At the rev-vdW-DF2 level, the (010) surface of Lu2ZrO5 (Cmcm) (10.9 Å slab) shows an E_vac − E_VBM of 6.5 eV.
At the PBEsol level, the (110) surface of TaN (I4_1md) (5.1 Å slab) shows an electron affinity of 3.0 eV.
According to rev-vdW-DF2, a neutral gallium vacancy defect (9-fold site) in SrPt6Ga4 (P-6m2) (supercell size: 33 atoms) has a mean density of states in a window of roughly ±0.4 eV centred on EF of 0.303 states/eV per atom.
According to LDA, AsSeCl (C2/m) has a theoretical max. energy gap near EF of 0.830 eV and a theoretical energy gap between occupied and unoccupied states of 0.830 eV.
At the HSE06 level, the (11-20) surface of RuCo2Ag (P3m1) (6.6 Å film) shows a theoretical E_gap of 0.0 eV.
According to PBEsol+DMFT, NbMo3Cu2Al6 (P3m1) has a theoretical E_gap of 0.0 eV.
At the r2SCAN level, the (10-10) surface of LiOsF6 (R-3) (4.6 Å slab) shows an electron affinity of 6.8 eV.
According to HSE06, a neutral Zn interstitial in Ba3Zn4Si4 (Immm) (33-atom cell) has a mean density of states in a window of roughly ±0.4 eV centred on EF of 0.211 states/eV per atom.
According to PBEsol, WMoPt4 (P4/mmm) has a bulk modulus of 290 GPa.
According to rev-vdW-DF2, Pt2TeSCl4 (P1) (remark: doubtful: two programs disagree under rev-vdW-DF2) has a harmonic average of the effective mass of holes over crystal directions of 1.032 m_e.
According to r2SCAN, the (001) surface of Ta2RuPt (C2/m) (4.8 Å slab) has a WF of 4.9 eV.
According to HSEsol, the (001) surface of CaNiIn2 (Cmcm) (15.0 Å slab) (remark: doubtful: it includes the strain energy of another functional's geometry) has an E_surf of 1.3 J m⁻².
At the SOGGA11 level, a neutral Br vacancy (site 2 of 2) in CsK2Br3 (Immm) (30-atom cell) (remark: doubtful: the moment doesn't fit the electron count, so bands are partly filled on this k-mesh) shows a net spin magnetization integrated over the cell of 0.748 μ_B and a maximum local spin moment of 0.010 μ_B.
At the rMS-RPBEl level, the (101) surface of Mn2Al (I4/mmm) (10.5 Å slab) (remark: doubtful: it includes the strain energy of another functional's geometry) shows an E_surf of 3.2 J m⁻².
At the HSEsol level, W substituting for Sc in AlB2-type ScB2 (P6/mmm) (1 in 8) shows a mean density of states in a window of roughly ±0.4 eV centred on EF of 0.174 states/eV per atom.
According to SOGGA, Pt4Ni (C2/m) has a net spin moment of 0.3 μB per atom.
At the rVV10 level, an indium dopant on an aluminum site in L12 TiAl3 (1/24 substitution) shows a mean density of states in a window of roughly ±0.4 eV centred on EF of 0.564 states/eV per atom.
According to r2SCAN, the (11-20) surface of SrMgAu2Ge2 (P-3m1) (4.4 Å film) has a mean density of states in a window of roughly ±0.2 eV centred on EF of 0.354 states/eV per atom.
According to PBEsol, the (001) surface of NiSiO3 (C2/c) (7.3 Å slab) (remark: doubtful: the cells may differ in a second way, such as a distortion that only some of them made, so their differences needn't come from the stated change) has an electron affinity of 5.7 eV.
At the r2SCAN level, the (100) surface of Hf2PdGe2 (P4/mbm) (6.5 Å slab) shows an E_surf of 1.8 J m⁻².
According to rev-vdW-DF2, the (100) surface of Ga2SbS4 (I4/m) (10.8 Å slab) (remark: doubtful: it includes the strain energy of another functional's geometry) has an E_surf of 0.3 J m⁻².
According to r2SCAN, Ni4CoAu2In3 (Pm) has a theoretical E_gap of 0.0 eV.
In experiments on bulk KBr (rock salt, Fm-3m), the band gap is 7.4 eV (mostly low-temperature values). According to WC, the (001) surface of rock-salt KBr (Fm-3m) (19.7 Å film) has a theoretical E_gap of 4.4 eV.
At the PBEsol level, the (110) surface of Sc4PdAg3 (P4/mmm) (4.7 Å slab) shows a WF of 3.5 eV.
At the r2SCAN level, the (110) surface of Ag8Sb (I4/mmm) (12.3 Å slab) shows a WF of 4.2 eV.
At the HSE06 level, IrRh5Pt4 (P4/mmm) (remark: doubtful: it includes the strain energy of another functional's geometry) shows an E_form of 0.0 eV/atom.
According to r2SCAN, the (010) surface of Ta3Nb2C5 (Immm) (8.9 Å slab) has an E_surf of 1.6 J m⁻².
According to PBEsol, a niobium dopant on a calcium site in sodalite-type Ca4Al6O13 (1/8 substitution) has a net spin magnetization integrated over the cell of 3 μ_B and a maximum local spin moment of 1.094 μ_B.
According to r2SCAN+rVV10, a neutral native copper interstitial in NaSrCuF6 (P312) (27-atom supercell, referenced to the pure elements) has an E_form of -1.9 eV.
According to PBEsol, the (101) surface of Zr4CoPt (P4/mcc) (6.2 Å slab) has an E_surf of 2.0 J m⁻².
According to optB86b-vdW, Cd5Hg3Se4Te4 (Pm) has a theoretical energy gap between occupied and unoccupied states of 0.019 eV.
According to MACE-MPA-0 (machine-learned potential), Mg2Zn4S5Se (P1) has a transverse sound velocity vt of the polycrystalline aggregate of 2.726 km/s and an elastic Debye temperature θD of 325.4 K.